Simulation summary

[DFT-PBEsol] rhombohedral Al2PAs (space group No. 160): calculated E_gap = 1.25 eV